Simulation summary

According to DFT-PBE, Ba$_3$CrN$_3$ (P6$_3$/m) (at 5 GPa) has a mean density of states in a window of roughly ±0.4 eV centred on E$_F$ of 0.285 states/eV per atom. According to DFT-r2SCAN, WMo$_2$N$_3$ (C2/m) (+2.4% uniaxial strain along [001]) has a mean density of states in a window of roughly ±0.4 eV centred on E$_F$ of 0.458 states/eV per atom.